First-principles data

[RPBE on rescaled r2SCAN geometries] cubic Mo (space group #229), Cu_Mo-B_i pair, 108-atom host supercell, defects separated by 1.87 Å, no host atom adjacent to both, 5 molybdenum atoms next to the boron (remark: not checked against measurements; the interaction reaches far, so further shells and periodic images may matter): E_bind (> 0 attractive, < 0 repulsive) = 0.858 eV